Formula & Theory & Remark & Thermochemical threshold energy at 0 K [eV] \\
\hline
fragmentation of an isolated NbO(NH2) molecule into NbO⁻ and NH2 upon electron attachment & B2GP-PLYP-D3(BJ)//ωB97X-D3(BJ) & not checked against measurements; spin-contaminated & 2.62 \\